Computed values

Crystal, Symmetry, System, Method, Largest Ta–ligand distance in the first coordination shell [Å], Mean strain normal to the load axis [%]
C2N4NbTa5, Cm, +1.5% uniaxial deformation along [001], r²SCAN, 2.214, -0.370